VNbO$_{4}$ (Cmmm, #65), (010) in-plane biaxial strain of +3% | GGA-PBEsol | lattice constant a: 6.768 Å | lattice constant b: 6.573 Å | lattice constant c: 3.039 Å | density: 5.106 g/cm³ | mean distance to the nearest neighbour: 1.997 Å | shortest distance from V to its first shell of neighbours: 1.975 Å
Si$_{2}$GeO$_{6}$ (C222, #21), (001) in-plane biaxial strain of +2% | GGA-PBE | mean in-plane stress, positive in tension: 2.333 GPa
matlockite-type BaFI (P4/nmm), -2.25% uniaxial strain along [110], other dimensions held | r²SCAN | energy relative to the unstrained cell: 3.220 meV/atom | uniaxial stress, positive in tension: -1.614 GPa
MgGeN$_{2}$ (magnesium germanium nitride) (R3m, #160), (0001) in-plane biaxial strain of +1.5% | r²SCAN (remark: without LO-TO splitting) | top optical phonon: 823 cm⁻¹
YScSi$_{2}$O$_{7}$ (C2, #5), (001) plane strained biaxially by +3.6%, remaining dimensions unchanged | GGA-PBEsol (remark: without LO-TO splitting) | top optical phonon: 986 cm⁻¹
Ga2PAs (Cm) | GGA-PBE | volume: 22 Å³ per atom
Hf$_{2}$Ti$_{2}$VSi$_{3}$ (Pm, #6), (010) in-plane biaxial strain of -0.75% | GGA-PBE | volume: 16 Å³ per atom
SnSiO4 (Fmmm) | HSE06@PBE | calculated smallest direct gap: 4.274 eV